alpha-Al2O3 (R-3c), C on O's site, charge -2, C1 symmetry, local vibrational mode: the 2nd highest of 2 by HSE06 at r²SCAN's lattice (remark: its lab check passed, but had no case like this; may lie within the host's longitudinal optical band) → harmonic wavenumber 912 cm-1
otherwise H-covered Si(110), band of the Ge-H stretch of GeH3 bonded to Ge (one mode per cell) at the reacting site before the step GeH3* → GeH* + H2(g) (at two bonded surface atoms (Ge-GeH3 and Ge-H)), 1.3 nm² cell by DFT (PBEsol) → harmonic wavenumber 2101 cm-1
AlN(10-10) surface with each top-layer Al capped by one NH2 and each top-layer N by one H, band of the twist of NH2 bonded to Al and Hf (mixed with the bend of NH bonded to three Al; wag of NH2 bonded to Al and Hf; one mode per cell) at the reacting site after the step N-H* + HfCl4 → N-HfCl3* + HCl, 0.9 nm² cell by rev-vdW-DF2 (remark: the product may have lower forms) → harmonic wavenumber 842 cm-1
alpha-cristobalite SiO2 (101) surface carrying 4.9 × 10¹⁴ single silanols/cm², band of the O-H stretch of OH bonded to Hf and Si (one mode per cell) at the reacting site before the step Hf-O-H* + ZrCl4 → Hf-O-ZrCl3* + HCl (earlier: HfCl4 binds at O-H and loses Cl as HCl, then H2O replaces the grafted group's Cl with OH, releasing HCl (three times)), 1.6 nm² cell by r²SCAN+rVV10 (remark: such values missed their lab check in r2SCAN+rVV10) → harmonic wavenumber 3693 cm-1, anharmonic wavenumber (Morse estimate) 3501 cm-1, harmonic wavenumber with D in place of H 2688 cm-1
adsorbate-free β-Si3N4(0001) surface, band of the antisymmetric deformation of CH3 bonded to N (mixed with the scissor of CH2 bonded to C and N; antisymmetric deformation of CH3 bonded to C; the higher in wavenumber of 2 such; 7 modes per cell) at the reacting site after the step Hf(NEtMe)4 → Hf(NEtMe)3* + NEtMe*, 1.5 nm² cell by r²SCAN+rVV10 (remark: such values missed their lab check in r2SCAN+rVV10; the product may have lower forms) → harmonic wavenumber (intensity-weighted mean) 1503 cm-1, harmonic wavenumber with D in place of H 1069 cm-1
clean GaN(10-10), band of the bend of NH bonded to three Ga (2 modes per cell) at the reacting site after the step H2O(g) → OH* + H* (at two bonded surface atoms (bare Ga and bare N)), 1.3 nm² cell by DFT (PBEsol) (remark: the product may have lower forms) → harmonic wavenumber (intensity-weighted mean) 919 cm-1
4H-SiC, P substituting for Si neighboring a native C interstitial, 4H polytype, charge 0, Cs symmetry, local vibrational mode: the 2nd highest of 4, shared by the defect's C and P by RPBE at r²SCAN's lattice (remark: may lie within the host's longitudinal optical band) → harmonic wavenumber 977 cm-1
monoclinic ZrO2 (P21/c), interstitial F next to interstitial H, charge +1, C1 symmetry, local vibrational mode: the 2nd highest of 2, a bend or wag of H across its bond to O by DFT (r2SCAN) → harmonic wavenumber 896 cm-1, harmonic wavenumber (¹⁸O in place of ¹⁶O at an O 0.97 Å from the defect's H) 892 cm-1
hydroxylated monoclinic HfO2(-111), with 2.3 terminal OH and 2.3 bridging OH per nm², band of the bend of OH bonded to two Hf (the lower in wavenumber of 2 such; one mode per cell) at the reacting site after the step OH* + aniline → NHPh* + H2O, 1.3 nm² cell by r²SCAN+rVV10 (remark: such values missed their lab check in r2SCAN+rVV10; the product may have lower forms) → harmonic wavenumber 658 cm-1
gaseous HfOCl⁻, singlet, anion of: chlorooxohafnium by ωB97X-D3(BJ) → harmonic wavenumber (mode 1 of 3 in ascending order) 131 cm-1, harmonic wavenumber (mode 2 of 3 in ascending order) 303 cm-1, harmonic wavenumber (mode 3 of 3 in ascending order) 912 cm-1
Ru(0001) (clean), gain peak (mostly the antisymmetric deformation of CH3 bonded to N) in the infrared difference spectrum (after less before, reacting groups only, field normal to the surface, 20 cm-1 line width) of the step Hf(NMe2)4 → Hf(NMe2)3* + NMe2*, 1.0 nm² cell by r²SCAN+rVV10 (remark: such values missed their lab check in r2SCAN+rVV10; the product may have lower forms) → harmonic wavenumber 1486 cm-1
bixbyite In2O3, C substituting for O neighboring a vacancy on the O sublattice, charge 0, C1 symmetry, local vibrational mode: the only one found about its light atoms by DFT (r2SCAN) (remark: its lab check passed, but had no case like this; the defect has a further local mode, which wasn't calculated) → harmonic wavenumber 742 cm-1, harmonic wavenumber (¹³C in place of ¹²C at the defect's C) 715 cm-1
diamond-cubic Ge (Fd-3m), interstitial H next to interstitial O, at the measured lattice, charge +1, C2 symmetry, local vibrational mode: the 2nd highest of 5, a bend or wag of H across its bond to O by DFT (PBEsol) → harmonic wavenumber (64-site cell, one k-point) 1019 cm-1
gaseous Hf(OH), name: hydroxohafnium by ωB97X-D3(BJ) → harmonic wavenumber (mode 1 of 4 in ascending order) 211 cm-1, harmonic wavenumber (mode 2 of 4 in ascending order) 224 cm-1, harmonic wavenumber (mode 3 of 4 in ascending order) 714 cm-1, harmonic wavenumber (mode 4 of 4 in ascending order) 4011 cm-1
cubic InP (F-43m, cubic), Be substituting for In neighboring an interstitial H atom, charge 0, C3v symmetry, local vibrational mode: the highest of 7 found about its light atoms, mainly a stretch of P-H by RPBE at r²SCAN's lattice (remark: further local modes may be missing) → harmonic wavenumber (64-site cell, one k-point) 2254 cm-1
HfSiO4 (I41/amd), P on Si's site, charge +1, D2d symmetry, local vibrational mode: the only one by PBEsol at r²SCAN's lattice (remark: its lab check passed, but had no case like this; may lie within the host's longitudinal optical band) → harmonic wavenumber 1116 cm-1